Computed values

HISS gives the (110) surface of Na5Cl4Br (C2/m) (11.4 Å film) a calculated minimum direct band gap of 6.158 eV.
r²SCAN gives the (001) surface of YRe4Si2 (P42/mnm) (4.1 Å film) a mean density of states in a window of roughly ±0.2 eV centred on EF of 0.748 states/eV per atom.
r²SCAN gives Ca substituting for Sc (site 1 of 3) in ScAlN2 (P4mm) (1 in 12) an energy of substitution of 4.61 eV.
MS1 gives ScIn2AlGaN5 (Cm, monoclinic) an electron effective mass of 0.23 m0.
PBEsol+DMFT predicts that Mo substituting for Nb in Sc2NbZn (P4/mmm) (1 in 8) has a maximum dynamically screened moment of a d shell in the paramagnetic state of 0.214 Bohr magnetons and a max. d-shell μ_inst of 1.839 Bohr magnetons.
LDA predicts that a (110)-oriented surface of Cs2NaTiCl6 (Fm-3m, cubic) (14.6 Å film) has a workfunction of 3.92 eV.
r²SCAN+SOC predicts that Ag4Cu (Pmmm) has a mean density of states in a window of roughly ±0.2 eV centred on EF of 0.247 states/eV per atom.
r²SCAN gives Gd incorporated on the La sublattice (GdLa) (next to 1 Bi, 2 Ge and 3 Te) in La4GeBiTe2 (P2/m, monoclinic) (1 in 16) a mean density of states in a window of roughly ±0.4 eV centred on EF of 0.340 states/eV per atom, a spin polarization near the Fermi level of -0.16 %, a total magnetic moment per cell of 7.09 Bohr magnetons and a max. atomic spin moment ms of 7.125 Bohr magnetons.